{"compound": "orthorhombic Cu2K2Te5", "space_group": "#63", "method": "r²SCAN+rVV10", "bulk modulus B0 [GPa]": 28}
{"compound": "orthorhombic Ba2PN3", "space_group": "#63", "method": "DFT-r2SCAN", "electric field gradient (EFG) Vzz at barium nuclei [×10²¹ V/m²]": 12.8, "(Vxx − Vyy)/Vzz at the Ba site": 0.91, "Ba quadrupolar coupling magnitude [MHz]": 73.2, "highest zero-field quadrupole resonance frequency of the Ba nuclei [MHz]": 41.3, "electric field gradient (EFG) Vzz at phosphorus nuclei [×10²¹ V/m²]": -7.54, "(Vxx − Vyy)/Vzz at the P site": 0.37}
{"compound": "orthorhombic Al3Cu3ZrSc2", "space_group": "#38", "method": "DFT-r2SCAN", "shortest Cu–Al distance [Å]": 2.51, "shortest Sc–Cu distance [Å]": 2.77, "shortest Zr–Cu distance [Å]": 2.79}
{"compound": "monoclinic C8H10N2", "space_group": "#14", "method": "r²SCAN+rVV10", "valence-band separation Ev1 − Ev2 [eV]": 0.07}